Calculated properties

formula	space group	theory	ΔE$_f$ [eV/atom]
ZrMgN$_2$	R-3m, no. 166	DFT-HSE06	-1.48
CdSbP	C2, no. 5	r2SCAN+rVV10	-0.05
langasite-type NbGa$_3$Sr$_3$Si$_2$O$_{14}$	-	DFT-r2SCAN	-2.89
Ni$_4$Sc$_3$Si$_4$	Immm, no. 71	r2SCAN+rVV10	-0.88
Fe$_5$Bi$_4$LaO$_{15}$	P1, no. 1	r2SCAN+U	-1.79
Ba3RuO6	P21/c	DFT-r2SCAN	-2.26
β-PrZnPO	R-3m	DFT-HSE06	-1.92
NbTi$_5$C$_3$	C2/m, no. 12	DFT-PBEsol	-0.67
Ce$_2$Rb$_2$S$_5$	Cmce, no. 64	r2SCAN+rVV10	-1.89
TlY2CuS4	Cmcm	DFT-HSE06	-1.64
CuNi$_4$La$_2$B$_4$	C2/m, no. 12	DFT-r2SCAN	-0.46
Ba$_3$Li$_4$As$_4$	Immm, no. 71	r2SCAN+rVV10	-1.13